Ta3N5 (Cmcm), Cl on N's site, on the 8f site with 3 Ta neighbours at a mean 2.01 Å by DD-RSH-CAM -> distance between Cl and its nearest neighbor Ta in the +2 charge state 2.45 Å, Cl displacement from the ideal lattice site, charge state +2 0.91 Å